According to GGA-PBEsol, tantalum niobium oxide (TaNbO5) (P-1, No. 2) has an E_mix (ref. Nb2O5 and Ta2O5, both C2/c) of 1.413 meV atom⁻¹. According to r²SCAN, Ta3NbO10 (P1) (remark: doubtful: it includes the strain energy of another functional's geometry) has an E_mix (ref. Nb2O5 and Ta2O5, both C2/c) of 0.824 meV atom⁻¹.